Computed values

Ca2Pd4As3 (space group I-4m2) by r²SCAN => Drude plasma energy ħΩ_p 3.44 eV, root-mean-square Fermi velocity 5.02 ×10⁵ m/s, ρ·λ 21.5 ×10⁻¹⁶ Ω m², smallest principal plasma frequency 2.30 eV, maximum plasma energy ħω_p 3.89 eV, resistivity scaling figure of merit ρλ for the best axis 17.1 ×10⁻¹⁶ Ω m²
CaMgSn₆ (space group P4/mmm) by r²SCAN => C11 65.7 GPa, C12 42.0 GPa, C13 40.1 GPa, C33 69.2 GPa, C44 12.0 GPa, C66 21.1 GPa
Hf2Te (space group C2/m) by r²SCAN => ΔH_f -0.56 eV per atom
MoZn₃ (space group Pm3̄m) by r²SCAN => average net Bader charge per Mo atom 0.26 e, average net Bader charge per Zn atom -0.09 e